InGaZnO4 (amorphous, quench rate = 3 K/ps), metal atom (of those within 4 Å) whose 1s level changes most at interstitial H (charge +1) / r2SCAN ΔSCF (remark: not checked against measurements; a learned potential made the glass; without the cell's charged background, about 0.2 eV higher per unit of positive charge; some sites include a lasting rearrangement of the glass) / mean Ga 2p core-level binding-energy shift over 8 Ga sites (relative to the Ga mean in the defect-free film) 0.02 eV / min. ΔBE(Ga 2p) (8 Ga sites, vs. mean Ga BE of the defect-free film) -0.57 eV / Ga 2p chemical shift with respect to the average Ga 2p binding energy in the defect-free film, highest of 8 sites where that atom is gallium 0.49 eV / mean In 3d core-level binding-energy shift over 18 In sites (relative to the In mean in the defect-free film) 0.20 eV / min. ΔBE(In 3d) (18 In sites, vs. mean In BE of the defect-free film) -0.16 eV / In 3d chemical shift with respect to the average In 3d binding energy in the defect-free film, highest of 18 sites where that atom is indium 0.62 eV
a-In-Ga-O (cation ratio In:Ga = 1:5), Ga atom (with a share of the trapped electrons; neighbours O at 1.86, 1.90 and 1.99 Å; nearest metal Ga at 2.41 Å; 3.02 Å from the defect) at interstitial H (charge -1; as a hydroxyl; nearest metals Ga at 2.6 Å, Ga at 2.7 Å, Ga at 2.8 Å, Ga at 2.9 Å and Ga at 3.0 Å) / HSE06 ΔSCF on r2SCAN geometries (remark: not checked against measurements; a learned potential made the glass; metals trap two of the electrons, and in HSE06 such forms are almost never as stable as charge +1; includes a lasting rearrangement of the glass; without the cell's charged background, about 0.2 eV higher per unit of positive charge) / Ga 2p core-level shift (CLS) from the mean Ga binding energy in the pristine film -0.63 eV
amorphous oxide with a metal composition of In:Ga:Zn = 2:3:1, Ga atom (neighbours O at 1.81, 1.83, 1.83 and 1.84 Å; nearest metal In at 2.94 Å; 3.94 Å from the defect) at an O vacancy (charge +2; the missing O was bonded to 1 In and 2 Ga; nearest metals Ga at 2.2 Å, In at 2.2 Å, Ga at 2.8 Å, Zn at 3.0 Å and In at 3.1 Å) / LAK ΔSCF on r2SCAN geometries (remark: not checked against measurements; a learned potential made the glass; without the cell's charged background, about 0.2 eV higher per unit of positive charge) / Ga 2p core-level shift (CLS) from the mean Ga binding energy in the pristine film -0.24 eV
zinc-blende GaP in F-43m, N on P's site next to interstitial H, charge -1, atom: Ga with 1 H at 1.78 Å, 1 N at 2.08 Å and 3 P at 2.41 to 2.55 Å, 1.8 Å from the defect / PBEsol ΔSCF on r2SCAN geometries (remark: such values missed their lab check, which had only other elements; one k-point can split like atoms by about 0.3 eV) / Ga 2p core-level shift (CLS) referenced to the ideal bulk crystal -0.40 eV